{"compound": "O vacancy in TiN(111)/m-HfO2(001)/TiN(111)", "system": "distance to the outermost electrode plane 7.3 Å, interface 2, in HfO2 (monoclinic), coordination 3 Hf, sheet density 6.3×10¹³ cm⁻²", "method": "r²SCAN", "remark": "one site in one model; not checked against measurements", "formation energy at the electrode's Fermi level (against O2 molecules) [eV]": 6.78, "scavenging energy to move this site's O into the electrode (negative if favourable) (on an inner site of the electrode's N, which is pushed towards the interface or into it) [eV]": 6.71, "scavenging energy to move this site's O into the electrode (negative if favourable) (in a vacancy of N that the electrode already has) [eV]": 1.94, "energy to move this site's O to the nearer interface (negative if favourable) [eV]": 1.09}
{"compound": "interstitial N in a stack of monoclinic HfO2(010) between Mo(110) electrodes with 5.6 more O per nm²", "system": "9.4×10¹³ defects/cm² in monoclinic HfO2, 10.3 Å from the electrode's outermost atomic layer at interface 2", "method": "HSE", "remark": "one site in one model; only one void was searched; not checked against measurements", "formation energy at the electrode's Fermi level (against N2 molecules) [eV]": 3.49}
{"compound": "substitutional Ti on the Si site in an a-HfO2/a-SiO2 stack between TiN(001) electrodes with an excess of 1.7 O per nm²", "system": "2.8 Å from the electrode's outer plane at interface 2 (with the amorphous SiO2), at a site bonded to 4 O, 8.6×10¹³ per cm²", "method": "LAK", "remark": "one site in one model; not checked against measurements", "formation energy at the electrode's Fermi level (against hcp Ti and Si) [eV]": -0.78}